With r²SCAN+rVV10, without spin-orbit coupling, averaged at 300 K, over all directions, we obtain for orthorhombic Cs3AuI2 in #38 a mean hole effective mass mh* of 2.15 m_0.
Calculations on anti-bixbyite trimagnesium dinitride with r²SCAN, without spin-orbit coupling, averaged at 300 K, over all directions yield a mean hole effective mass mh* of 4.39 m_0.
With r²SCAN+rVV10, averaged at 300 K, we obtain for monoclinic TlGa(SO4)2F2 in #14 a mean hole effective mass mh* of 3.12 m_0.
With r²SCAN+rVV10, without spin-orbit coupling, averaged at 300 K, over all directions, we obtain for monoclinic NaBiTiO4 in #14 a mean hole effective mass mh* of 2.71 m_0.
Calculations on CsGaSe2 in C2/c with r²SCAN, without spin-orbit coupling, averaged at 300 K, over all directions yield a mean hole effective mass mh* of 2.14 m_0.
With r²SCAN, averaged at 300 K, over all directions, we obtain for monoclinic LiCuAl2S4 in #7 a mean hole effective mass mh* of 5.68 m_0.
With r²SCAN+rVV10, without spin-orbit coupling, averaged at 300 K, over all directions, we obtain for monoclinic K2GeSe3 in #14 a mean hole effective mass mh* of 1.83 m_0.
With r²SCAN, averaged at 300 K, over all directions, we obtain for orthorhombic BeSiO3 in #72 a mean hole effective mass mh* of 2.26 m_0.
With r²SCAN+rVV10, without spin-orbit coupling, averaged at 300 K, over all directions, we obtain for triclinic (AsH3)(H2S)7(As4S4)4 in #1 a mean hole effective mass mh* of 2.76 m_0.
Calculations on tetragonal Ag20Bi3RuF32 in #82 with r²SCAN, without spin-orbit coupling, averaged at 300 K, over all directions yield a mean hole effective mass mh* of 29.11 m_0.
Calculations on orthorhombic Ag2SnTe2S in #36 with r²SCAN+rVV10, averaged at 300 K yield a mean hole effective mass mh* of 1.10 m_0.
Calculations on GaVI2Br in Cmcm with r²SCAN+rVV10, without spin-orbit coupling, averaged at 300 K, over all directions yield a mean hole effective mass mh* of 6.70 m_0.